| Crystal | Symmetry | System | Functional | Average DOS within approximately ±0.4 eV of the Fermi level [states/eV per atom] |
|---|---|---|---|---|
| ordered SnAs$_{0.75}$P$_{0.25}$ | No. 221 | aluminum on the tin site (next to 6 As), on 1 of 16 sublattice sites | revPBE | 0.350 |